DFT results

At the DFT-LDA level, rutile TiO2 with 1 Lu for Ti and 1 F for O in 16 formula units (lowest arrangement found, stress-free, space group Cm, the ideal rutile cell's axes a ≤ b) (remark: not checked against measurements; the rutile cell can't hold a distortion that may lower it; undoped rutile TiO2 comes out much too soft; includes local shifts around the defects) shows a mean polar displacement of Ti along a of 0.006 Å, a mean polar displacement of Ti along b of 0.006 Å and a mean polar displacement of Ti along c of 0.011 Å.
At the r²SCAN+rVV10 level, perovskite-type BaTiO3 with 1 Mg on the Ti sublattice and 1 vacancy on the O sublattice per 8 formula units (zero-stress geometry with Cm symmetry, lowest-energy atomic arrangement found, axes chosen so that a_pc ≤ b_pc ≤ c_pc) (remark: not checked against measurements; includes local shifts around the defects) shows a mean polar displacement of Ti along a of 0.057 Å, a mean polar displacement of Ti along b of 0.057 Å and a mean polar displacement of Ti along c of 0.078 Å.
According to DFT-LDA, (Na, Ta) co-substituted perovskite CaTiO3 (4 Na on Ca sites and 4 Ta on Ti sites per 8 formula units) (one SQS supercell relaxed to zero stress, P1 symmetry, pseudocubic a ≤ b ≤ c) (remark: not checked against measurements; the perovskite cell's tilts and polarity may come from its cation order; includes local shifts around the defects) has a mean polar displacement of Ti along a of 0.013 Å, a mean polar displacement of Ti along b of 0.056 Å and a mean polar displacement of Ti along c of 0.073 Å.
According to DFT (PBEsol), rutile TiO2 with 1 Ti replaced by In and 1 interstitial lithium in a supercell of 16 formula units (minimum-energy configuration among those examined, no residual stress, sp. gr. P1, rutile parent-cell axes (a ≤ b)) (remark: not checked against measurements; the rutile cell can't hold a distortion that may lower it; undoped rutile TiO2 comes out much too soft; includes local shifts around the defects) has a mean polar displacement of Ti along a of 0.014 Å, a mean polar displacement of Ti along b of 0.031 Å, a mean polar displacement of Ti along c of 0.022 Å and an ionic polarization from formal charges of 6.9 μC/cm².